DFT results

According to GGA-PBEsol, Pd2AuTe6 (palladium gold telluride) [P-31m, trigonal] (under biaxial strain of +1.2% in the (0001) plane) has a near-Fermi-level density of states (DOS, window half-width ≈ 0.2 eV) of 0.516 states/eV per atom, a strain energy per atom of 2.381 meV/atom and an average of the two in-plane principal stresses (tension taken as positive) of 1.362 GPa. At the GGA-PBEsol level, VTaGe (vanadium tantalum germanide) [I4/mmm, tetragonal] (remark: doubtful: the cell is unstable against strain in DFT) shows a C11 of 182.0 GPa, a C12 of 202.4 GPa, a C13 of 106.6 GPa, a C33 of 368.3 GPa and a C44 of 19.13 GPa. At the r²SCAN+D3(BJ) level, C2H4S2 [Pna2_1, orthorhombic] shows an average volume per atom of 13.7 A^3/atom. According to r2SCAN meta-GGA, Ru4AgGa5 intermetallic [P4/mmm, tetragonal] has a ΔE_f of -0.26 eV/atom. According to EAM (force field), CoAgCu2Al6 intermetallic [P3m1, trigonal] has a C11 of 84.42 GPa, a C12 of 95.89 GPa, a C13 of 64.60 GPa, a C33 of 124.0 GPa and a C44 of 10.92 GPa. At the r2SCAN meta-GGA level, Bi1 O5 Sc3 Se1 [P2_1/m, monoclinic] (remark: doubtful: the result may have an error that comes from the set-up or the analysis) shows an average distance from the O site to its first coordination shell of 2.253 Å. At the SG4 level, GaAl4Sb2As3 [I-4m2] shows a bulk modulus B of 65 GPa. At the PET-MAD-S 1.6 (machine-learned potential) level, Au1 B1 Ge1 S4 [I-4, tetragonal] shows a polycrystalline shear modulus in the Voigt-Reuss-Hill approximation of 20.87 GPa, a Young's modulus (Voigt–Reuss–Hill average) of 56.67 GPa, a C11 of 96.88 GPa, a C12 of 48.57 GPa, a C13 of 55.91 GPa and a C33 of 83.04 GPa. At the GGA-PBEsol level, K6Fe2O5 (potassium iron oxide) [Cm, monoclinic] (+1.6% axial strain in the [001] direction) (remark: doubtful) shows a hole conductivity effective mass (directional harmonic mean) of 6.629 m_0. According to mBEEF, Ti2HfVN4 (titanium hafnium vanadium nitride) [R3m, rhombohedral] has an average volume per atom of 9.7 A^3/atom. At the rVV10 level, C20H28Se4 [P-1, triclinic] (keeping the C20H28S4 lattice) (remark: doubtful: the cell isn't fully relaxed) shows a hole conductivity effective mass (directional harmonic mean) of 1.132 m_0. According to PBEsol+SOC, cubic perovskite CaVO3 has a near-Fermi-level density of states (DOS, window half-width ≈ 0.2 eV) of 0.311 states/eV per atom, a largest single-site spin moment (m_max) of 0.254 Bohr magnetons and a highest atom-resolved orbital moment m_L in absolute value of 0.003 Bohr magnetons.